{"compound": "tetragonal InN3Sc2", "space_group": "I4/mmm, #139", "system": "at 5 GPa", "method": "mTASK", "calculated band gap [eV]": 1.4}
{"compound": "trigonal Al3AsPSb", "space_group": "P3m1, #156", "method": "PET-MAD-S 1.6 (machine-learned potential)", "remark": "without LO-TO splitting", "ω_max(Γ) [cm⁻¹]": 416}
{"compound": "monoclinic silver antimonate (AgSbO3)", "space_group": "C2/m, #12", "method": "LDA", "ΔEf [eV/atom]": -1.3}
{"compound": "Ca2Zn", "space_group": "I4/mcm", "method": "PET-OMat-S (machine-learned potential)", "remark": "doubtful: it relaxed to a cell whose proportions differ from the given one's by over 8%", "V/N [Å³ per atom]": 31}